Simulation summary

r2SCAN+SOC run on LaLiSe₂ (space group R-3m, rhombohedral) finished: spin splitting ΔEVB = 0.00 meV, coefficient α of the SOC-induced valence-band spin splitting = 0.00 eV Å, spin splitting of the conduction band = 0.00 meV, SOC-induced spin-splitting parameter α (conduction band) = 0.00 eV Å
r2SCAN+SOC run on GaSiAsTe (space group P3m1, trigonal) finished: spin splitting ΔEVB = 0.00 meV, coefficient α of the SOC-induced valence-band spin splitting = 0.13 eV Å, spin splitting of the conduction band = 0.00 meV, SOC-induced spin-splitting parameter α (conduction band) = 0.26 eV Å